Computed values

r2SCAN ΔSCF gives F on O's site next to a vacancy of Ge in rutile GeO2 (P42/mnm) (charge -3, atom: Ge with 5 O at 1.74 to 1.95 Å and 1 F at 1.90 Å, 1.9 Å from the defect) (remark: such values missed their lab check) an E_B(Ge 2p) − E_B(Ge 2p, perfect crystal) of -0.87 eV, an initial-state contribution to the Ge 2p core-level shift relative to the perfect crystal of -0.93 eV and a core-hole screening component of the germanium 2p XPS chemical shift vs. the defect-free crystal of 0.06 eV.

HSE06 gives the Si_Hf defect in monoclinic HfO2 (P2_1/c) (total spin moment of 1 μB in the +1 charge state and 0 μB in the 0 charge state) (remark: such values missed their lab check) an effective phonon energy at charge +1, +1/0 configuration coordinate of 28 meV, an energy released on relaxing charge state 0 from the equilibrium geometry of charge state +1 to its own of 1.66 eV, a HR factor, q = 0, starting at the q = +1 geometry of 48, an effective phonon energy at charge 0, +1/0 configuration coordinate of 31 meV and a luminescence band width at 0 K for capture of an electron by the defect with charge +1 of 0.64 eV.

r2SCAN gives an O atom (bonded to 2 In and 1 Ga; 3.79 Å from the defect) at interstitial H (charge -1; as a hydroxyl; nearest metals Zn at 2.6 Å, In at 2.7 Å, In at 2.7 Å, In at 2.7 Å and In at 2.9 Å) in a-InGaZnO4 obtained at a quenching rate of 270 K ps⁻¹ (remark: not checked against measurements; a learned potential made the glass; it may ionize in a larger cell; metals trap two of the electrons, and in HSE06 such forms are almost never as stable as charge +1; without the cell's charged background, about 0.2 eV higher per unit of positive charge; with the core hole its sign may differ) an initial-state O 1s core-level binding energy shift relative to the O average in the defect-free film of -0.73 eV and an initial-state oxygen 1s core-electron binding energy minus that of the same atom without the defect of 0.08 eV.

r2SCAN+rVV10 predicts that the polar Pca2₁ phase of Hf0.5Zr0.5O2 with 6.25 cat.% Si (ε_biax = -3%, (001) film, one Hf15Zr15Si2O64 SQS, monodomain, axes: 1 long, 3 along P (P = 0 in fluorite)) (remark: not checked against measurements; functionals disagree widely) has an e33 of -0.09 C m⁻².

binary-encounter-Bethe (BEB) theory on Hartree-Fock orbitals with an ωB97M-V threshold predicts that gaseous Ta(allyl)Cl4 (name: (allyl)tetrachlorotantalum) (remark: not checked against measurements; Hartree-Fock's electronic state may differ from DFT's) has a maximum total EI cross section of 22.6 Å² and an electron energy at which the ionization cross section peaks of 73 eV.

r2SCAN with HSE06 band edges predicts that vanadium (V, which isn't a vacancy) on Mg's site in MgO (Fm-3m) (remark: such peaks were too low in GaN; this method missed its lab check on levels) has a peak emission energy E_em for hole capture at charge 0 (if radiative) of 2.48 eV.

r2SCAN predicts that Nb2GaC MAX phase (P63/mmc) (r2SCAN structure) has a specific Sharvin conductance, (0001) plane of 0.366 ×10¹⁵ S/m², a specific Sharvin conductance, (10-10) plane of 0.637 ×10¹⁵ S/m², a specific Sharvin conductance, (11-20) plane of 0.636 ×10¹⁵ S/m² and a specific Sharvin conductance, (10-11) plane of 0.633 ×10¹⁵ S/m².

B2GP-PLYP-D3(BJ)//ωB97X-D3(BJ) predicts that dissociative ionization of gaseous SnF(OH) by electron impact to give SnF + OH⁺ + 2 e⁻ (remark: not checked against measurements) has a 0 K thermochemical limit for the reaction of 17.05 eV.

ωB97M-V//ωB97X-D3(BJ) predicts that the gas-phase dissociative ionization e⁻ + CF3SH → CF2SH⁺ + F + 2 e⁻ (parent molecule: trifluoromethanethiol) (remark: not checked against measurements) has a 0 K thermochemical limit for the reaction of 12.73 eV.

optB88-vdW//rev-vdW-DF2 predicts that HI on Co(0001) (remark: the same calculation in rev-vdW-DF2 missed its lab check on binding energies) has an adsorption free energy in the harmonic approximation at 200 °C and 10 Pa of 0.50 eV, an adsorption free energy in the harmonic approximation at 300 °C and 10 Pa of 0.71 eV and an adsorption free energy in the harmonic approximation at 400 °C and 10 Pa of 0.93 eV.

PW6B95-D3(BJ)//ωB97X-D3(BJ) gives the insertion channel of the gas-phase SiF2 + MoO2Br2 reaction leading to MoO2(SiBrF2)Br (remark: the same calculation in ωB97M-V missed its lab check on activation energies; a lower saddle may exist; part of the path wasn't followed, so the barrier may be higher) an activation enthalpy ΔH‡ at 298 K relative to separated reactants (singlet pathway) of -0.3 kJ mol⁻¹.

HSE06-D3//r2SCAN+rVV10 gives H2S on bare hex-La2O3(0001) (coverage 0.83 per nm², reacted: split into SH (on La) and H (on O), 1 S-H bond opened) (remark: not checked against measurements; other products may be lower) an energy of reactive adsorption from the gas phase, negative for exothermic adsorption of -1.52 eV.

r2SCAN predicts that polar orthorhombic (Pca21) HfO2 with Ca on 6.25% of the cation sites and compensating vacancies on 3.12% of the O sites ((111) film at 0% biaxial strain, one quasi-random Hf30Ca2O62 cell, single domain, axis 1 the long one and 3 along the polarization as counted from fluorite) (remark: not checked against measurements) has an effective piezoelectric coefficient d33,f of a clamped film along the film normal of -2.01 pm/V.

r2SCAN+rVV10 predicts that m-Hf0.5Zr0.5O2 (space group P21/c) with substitutional Ga at 6.25% and Sc at 6.25% of cation sites plus charge-compensating vacancies at 3.12% of O sites (stress-free, Hf14Zr14Ga2Sc2O62 SQS supercell, one configuration) has an ECN of Ga of 5.2, an average bond length l_av of Ga of 1.979 Å, an ECN of Hf of 6.5, an average bond length l_av of Hf of 2.117 Å, an ECN of Zr of 6.6 and an average bond length l_av of Zr of 2.134 Å.

optB88-vdW//r2SCAN+rVV10 predicts that the reaction O-H* + MoOCl4 → O-MoCl4(OH)* on model SiOCH: methylated a-SiO2, 2.8 Si-CH3 nm⁻², 1.4 OH nm⁻² (supercell area of 1.45 nm²) (remark: not checked against measurements; one patch of a glass that a learned potential made; the slab may have a lower form) has a reaction energy from the separated reactants to the adsorbed products of -0.11 eV.

r2SCAN+rVV10 gives Mg/Ta co-substituted AlN in the layered hexagonal phase, kept flat, with cation-site fractions of 16.7% and 8.33%, respectively (lattice-matched in plane to wurtzite (0001), biaxially strained by -3%, one SQS supercell (Al36Mg8Ta4N48)) an ECN of Al of 3.3, an average bond length l_av of Al of 1.774 Å, an ECN of Mg of 3.5, an average bond length l_av of Mg of 1.904 Å, an ECN of Ta of 3.7 and an average bond length l_av of Ta of 1.896 Å.

transition-state theory on optB88-vdW//r2SCAN+rVV10 predicts that the reaction [C2H3O2]* + Ti(NMe2)4 → NMe2* + [C2H3O2]Ti(NMe2)3 (Ti(NMe2)4 = tetrakis(dimethylamido)titanium) at a full inhibitor layer of acetic acid (bound by AcOH + NH2* → C2H3O2* + NH3; 4.3 per nm²) on a-Si3N4 with 4.3 NH2/nm² and 4.3 NH/nm² (10 Pa gas pressure, 1.16 nm² cell) (remark: not checked against measurements; its edge-sharing tetrahedra may be unusually reactive; one patch of a glass that a learned potential made; the slab has a lower form; with estimated vibrations) has a log10 of the forward rate constant from the adsorbed state (s⁻¹) at 250 °C of -18.9.

ωB97M-V//ωB97X-D3(BJ) predicts that the gas-phase dissociative ionization e⁻ + ZnMe(SH) → Zn(SH) + CH3⁺ + 2 e⁻ (remark: not checked against measurements) has a 0 K thermochemical limit for the reaction of 12.89 eV.

vdW-DF2 gives SiH2 adsorbate on the clean (111) surface of iridium (coverage 0.98 per nm², reacted: split into SiH (on Ir) and H (on Ir), 1 Si-H bond opened) a d_min(Si_ads-Ir_surf) of 2.35 Å.

harmonic transition-state theory on optB88-vdW//rev-vdW-DF2 gives the reaction CCHCHCHCHCC* → CCHCHCCHCC* + H* on Ru(10-15) (remark: the same calculation in rev-vdW-DF2 missed its lab check on barriers) a log10 of the rate constant of the forward reaction in s⁻¹ at 200 °C of 7.7, a log10 of the rate constant of the forward reaction in s⁻¹ at 300 °C of 8.8, a log10 of the rate constant of the forward reaction in s⁻¹ at 400 °C of 9.5 and a log₁₀(k_−1/s⁻¹), reverse step, per site with θ = 1 for each reacting adsorbate, T = 300 °C of 4.5.

transition-state theory on ωB97M(2)//PBE0-D3(BJ) predicts that the gas-phase reaction Ga(iPr-amd) + H2O → Ga(OH) + HiPr-amd (iPr-amd: N,N'-diisopropylacetamidinato) (remark: not checked against measurements; the saddle lies below the separated products; the reactants first form a complex; the barrier from the reactants' complex may be much higher) has a log10 of the reaction frequency per molecule (s⁻¹) in 100 Pa of co-reactant at 200 °C of 2.5, a log10 of the reaction frequency per molecule (s⁻¹) in 100 Pa of co-reactant at 300 °C of 2.3 and a log10 of the reaction frequency per molecule (s⁻¹) in 100 Pa of co-reactant at 400 °C of 2.2.

r2SCAN gives PtAl2 (Fm-3m) (C1 (fluorite) structure, fully relaxed tensile deformation in the [100] direction) a volume change at 1% tensile strain of 0.2 %, a volume change at 2.5% tensile strain of 0.5 %, a volume change at 5% tensile strain of 1.0 % and a volume change at 7.5% tensile strain of 1.5 %.

DD-r2SCAN gives the N_i defect in ZnO (total spin moment of 2 μB in the +1 charge state and 1 μB in the 0 charge state) a transition level ε(+1/0) measured from the VBM of 2.46 eV and a donor ionization energy (+1/0) of 0.88 eV.

ωB97M-V//ωB97X-D3(BJ) gives the gas-phase dissociative electron attachment e⁻ + BBr2(SH) → BBr(SH)⁻ + Br (remark: not checked against measurements) a 0 K thermochemical limit for the reaction of 2.90 eV.